Simulation summary

* TiGe$_{2}$O$_{6}$ (space group C2, No. 5): HSE06 (remark: doubtful: it includes the strain energy of another functional's geometry) ΔE$_{mix}$ vs. P3221 GeO$_{2}$ and P3221 TiO$_{2}$ -3.405 meV atom⁻¹